When beta-hafnium molybdate (uniaxial strain ε = -3% along [100]) is calculated with hybrid DFT (HSE06), the average volume per atom is 13.0 A^3/atom.
We ran DFT (PBEsol) on InGaB2P3Sb in Cm and found that its average volume per atom is 17.9 A^3/atom.
When Al2 Ba1 O9 Sr2 Zr1 in #164 is calculated with MACE-MPA-0 (machine-learned potential), the average volume per atom is 12.7 A^3/atom.
We ran DFT (r2SCAN) on Cu3 O2 Tl1 in #3 and found that its average volume per atom is 16.1 A^3/atom.